First-principles data

Tl$_5$Hg$_2$I$_4$Br$_5$ (I4/mcm, tetragonal) / r2SCAN+rVV10 / mean Bader charge (Tl) 0.67 e / mean Bader charge (Hg) 0.54 e / mean Bader charge (I) -0.37 e / mean Bader charge (Br) -0.59 e
ScPtAl2 (Cmcm) / r2SCAN meta-GGA / width of hyperbolic range 0.00 eV / mean interband ε2 from 800 to 2500 nm 28
CaYRhPd (P4mm) / r2SCAN meta-GGA / mean Bader charge (Ca) 1.32 e / mean Bader charge (Y) 1.62 e / mean Bader charge (Rh) -1.57 e / mean Bader charge (Pd) -1.36 e
Ca4Mg3Ga (P4/mmm) / r2SCAN meta-GGA / field gradient Vzz (Ga) -1.79 ×10²¹ V/m² / field gradient's asymmetry (Ga) 0.00 / quadrupole coupling size (Ga) 7.40 MHz / highest NQR line (Ga) 3.70 MHz
Sr$_2$MgPt$_2$Sn$_3$ (Cm, monoclinic) / r2SCAN meta-GGA / plasma frequency 3.46 eV / rms Fermi velocity 5.60 ×10⁵ m/s / resistivity times mean free path 25.4 ×10⁻¹⁶ Ω m² / lowest plasma frequency 2.87 eV / highest plasma frequency 4.36 eV / resistivity times mean free path along best axis 16.2 ×10⁻¹⁶ Ω m²
GdBiCuO$_4$ (I4mm, tetragonal) / r2SCAN+rVV10 / electron mass (in the ab plane) 0.55 m_e
Ca$_3$Cu$_2$Sn$_4$ (C2/m, monoclinic) / r2SCAN meta-GGA / absorption of a small sphere in water (400 to 700 nm) 13 μm²/μm³ / absorption of a small sphere in water (700 to 1350 nm) 6.6 μm²/μm³
Sr4Sb2N (I4/mmm) / r2SCAN+rVV10 / colour CIELAB (L*) 52 / colour CIELAB (a*) -1 / colour CIELAB (b*) -13 / colour CIELAB (C*) 13
AgCuVO$_4$ (I$\bar{4}$, tetragonal) / r2SCAN+U / field gradient Vzz (Ag) 12.3 ×10²¹ V/m² / field gradient's asymmetry (Ag) 0.00 / field gradient Vzz (Cu) -14.5 ×10²¹ V/m² / field gradient's asymmetry (Cu) 0.00 / quadrupole coupling size (Cu) 77.3 MHz / highest NQR line (Cu) 38.6 MHz
Cd3Se2S (Cc) / r2SCAN+rVV10 / electrons per atom (filled shells, Cd 4d) 10 / band centre from the valence band top (filled shells, Cd 4d) -7.78 eV / electrons per atom (filled shells, Se 4p) 5.2 / band centre from the valence band top (filled shells, Se 4p) -1.91 eV / electrons per atom (filled shells, S 3p) 5.2 / band centre from the valence band top (filled shells, S 3p) -2.29 eV
BaPd$_2$Ag$_3$ (P6/mmm, hexagonal) / r2SCAN meta-GGA / mean Bader charge (Ba) 1.30 e / mean Bader charge (Pd) -0.43 e / mean Bader charge (Ag) -0.15 e
AgMn$_3$(CO$_3$)$_4$ (R32, rhombohedral) / r2SCAN+U / mean Bader charge (Ag) 0.79 e / mean Bader charge (Mn) 1.72 e / mean Bader charge (C) 2.39 e / mean Bader charge (O) -1.29 e